## tetragonal Sr4ZnAu (space group P4/mmm, no. 123)
HSE06 results
formation energy from the elements: -0.20 eV per atom

## RbYIn2I6 (space group R3)
TM results
remark: doubtful: it includes the strain energy of another functional's geometry
formation energy from the elements: -1.19 eV per atom

## rhombohedral ScGaCO (space group R-3m, no. 166)
r²SCAN-L results
remark: doubtful: it includes the strain energy of another functional's geometry
formation energy from the elements: -1.53 eV per atom

## rhombohedral CsAuCl6 (space group R-3, no. 148)
r2SCAN results
formation energy from the elements: -0.79 eV per atom

## orthorhombic V2Ni3Pd (space group Pmm2, no. 25)
RPA@r²SCAN results
formation energy from the elements: -0.24 eV per atom

## tetragonal ordered Cd0.75Zn0.25Se (space group I-42m, no. 121)
r2SCAN results
formation energy from the elements: -0.78 eV per atom

## tetragonal YTa2Ru3 (space group P4/mmm, no. 123)
HSE06 results
formation energy from the elements: -0.59 eV per atom

## tetragonal Ag2HgSnS4 (space group I-42m, no. 121)
HSE06 results
formation energy from the elements: -0.31 eV per atom